1. Hf3Ru2Cu (P4/mmm): DFT (r2SCAN) N_5d(E_F) of Hf in states/(eV·Hf atom) 0.59, N_4d(E_F) of Ru in states/(eV·Ru atom) 0.17, N_3d(E_F) of Cu in states/(eV·Cu atom) 0.18
2. Ag2MgPd3 (Cmmm, no. 65): DFT (r2SCAN) maximum ρλ over the transport axes 17.1 ×10⁻¹⁶ Ω m²
3. SrCaNi3 (P3m1): r2SCAN+rVV10 EFG V_zz (Sr) -6.03 ×10²¹ V/m², η_Q(Sr) 0.00, absolute value of the nuclear quadrupole coupling constant of strontium 44.4 MHz, highest Sr NQR frequency 7.41 MHz, EFG V_zz (Ca) -1.81 ×10²¹ V/m², η_Q(Ca) 0.00
4. ordered MgGa0.5Al1.5 (R-3m, no. 166): DFT (r2SCAN) formation energy per atom 0.0 eV per atom
5. LiNbCoGa (F-43m): DFT (r2SCAN) average volume per atom 13 Å³ per atom
6. Bi2Pt3Sn (Cmcm, no. 63): DFT (r2SCAN) formation energy per atom -0.4 eV per atom
7. CuTiF6 (copper(II) hexafluorotitanate) (P-1, no. 2): DFT (r2SCAN) incompressibility 24 GPa
8. CoO13Te6 (P-1, no. 2): r2SCAN+U mean Co spin magnetic moment including the spin polarization it induces 3 μ_B